Computed values

formula	space group	system	functional	DOS within ~0.2 eV of E_F [states/eV per atom]
rhombohedral Mg4NiCu2	R-3m, no. 166	(0001) surface, film thickness 14.0 Å	PBEsol	0.487